Calculated properties

Formula, Symmetry, Case, Functional, Result
two-layer pseudowollastonite (CaSiO3), -, "substitutional In impurity at the Si site (site 1 of 2), substitution level 1/6", DFT-r2SCAN, a-axis lattice constant 11.99 Å; unit-cell parameter b 6.808 Å; c-axis lattice parameter 10.69 Å; average nearest-neighbor distance at the 4-coordinate dopant site 2.024 Å; relative change in mean atomic volume 2.969 %
Fe6Al2B, "P-62m, No. 189", -, DFT-PBEsol, a-axis lattice constant 6.360 Å; c-axis lattice parameter 2.806 Å
YSb4Te7, "P-3m1, No. 164", -, r2SCAN+D3(BJ), a-axis lattice constant 4.353 Å; c-axis lattice parameter 23.94 Å
BaO, "P42/mnm, No. 136", "substitutional Sr impurity at the Ba site, substitution level 1/16", DFT-r2SCAN, a-axis lattice constant 6.963 Å; c-axis lattice parameter 4.418 Å; average nearest-neighbor distance at the 4-coordinate dopant site 2.438 Å; relative change in mean atomic volume -1.101 %
wurtzite CdS, "P63mc, No. 186", "substitutional Ti impurity at the Cd site, 25% Ti doping", DFT-r2SCAN, a-axis lattice constant 4.140 Å; c-axis lattice parameter 6.702 Å; average nearest-neighbor distance at the 4-coordinate dopant site 2.482 Å; relative change in mean atomic volume -2.080 %
Hf3S5Te, "P31m, No. 157", -, r2SCAN+D3(BJ), a-axis lattice constant 6.379 Å; c-axis lattice parameter 6.232 Å
Hg2OCl, "C2/c, No. 15", -, DFT-r2SCAN, a-axis lattice constant 12.03 Å; unit-cell parameter b 5.957 Å; c-axis lattice parameter 9.610 Å
MgHgSi2As4, "I-4, No. 82", "substitutional Se impurity at the As site, substitution level 1/20", DFT-r2SCAN, a-axis lattice constant 5.922 Å; c-axis lattice parameter 10.90 Å; average nearest-neighbor distance at the 4-coordinate dopant site 2.631 Å; relative change in mean atomic volume 0.875 %